Calculated properties

compound, space group, functional, formation energy [eV per atom]
Ti4Nb5Re, P4/m, r²SCAN, -0.07
tetragonal CaSc₄Rh₅, P4/mmm, r²SCAN, -0.94
rhombohedral KLaCd₂Te₂S₂, R-3m, r2SCAN+rVV10, -1.33
triclinic TlCu₃In₆SiTe₁₃, P1, r2SCAN+rVV10, -0.32
tetragonal BeInCl₂, P-4m2, r²SCAN, -1.14
tetragonal ReF₄, I4/mmm, optB86b-vdW, -1.93
Ta9Ir8AuGa2Ge7, P3m1, r²SCAN, -0.63
hexagonal Sc₄SiB₄S, P-6m2, r²SCAN, -1.00
CrGeMoO6, P42nm, r2SCAN+U, -2.08
tetragonal CdBe₅Se₆, P-4m2, HSE06, -0.86
SrHfV2O8, P21/c, r2SCAN+U, -2.98
Y3NiRh2, Pnma, r²SCAN, -0.68